1. amorphous In-Ga-Zn-O (In:Ga:Zn = 1:2:1), O atom (neighbours Ga at 1.89 Å (which has 4 O), Ga at 1.91 Å (5 O), Zn at 2.14 Å (4 O), In at 2.29 Å (6 O)), no defects, quench #3, broadening = 1 eV, energy calibrated to expt. ZnO peak: r2SCAN with a full core hole (remark: not checked against measurements; a learned potential made the glass) peak cross-section of the O K-edge absorption (1st of 4 peaks) 1.43 Mb, peak cross-section of the O K-edge absorption (2nd of 4 peaks) 0.80 Mb, peak cross-section of the O K-edge absorption (3rd of 4 peaks) 0.62 Mb, peak cross-section of the O K-edge absorption (4th of 4 peaks) 0.40 Mb
2. gas-phase dissociative ionization e⁻ + HfCpBr3 → HfBr3⁺ + Cp + 2 e⁻: PBE0-D3(BJ)//ωB97X-D3(BJ) (remark: not checked against measurements) thermochemical threshold energy at 0 K 12.03 eV
3. first intermediate in the aqueous cleavage of the Ge-O bond of Ge(OH)3-OSi(OH)3 (a cluster model of SiGe's oxide) by water, 3 further explicit waters, in pure water, associative path; at this point: adduct: ωB97M-V/SMD//B3LYP-D4 Ge-O Wiberg bond order (bond to the leaving group) 0.61, intrinsic atomic orbital charge on the central Ge 1.74 e, intrinsic atomic orbital charge on the leaving O -1.01 e
4. SiMe3(NHSiMe3) adsorbed on Si(100)-(2×1), with one NH2 and one H on each dimer, and every NH2 on the same side of the row, non-dissociative adsorption, θ = 0.85 nm⁻²: r2SCAN+rVV10 deformation energy of the surface 0.04 eV, deformation energy of the adsorbate 0.03 eV, interaction energy of the deformed adsorbate and surface -0.70 eV, nonlocal dispersion term of the adsorption energy -0.40 eV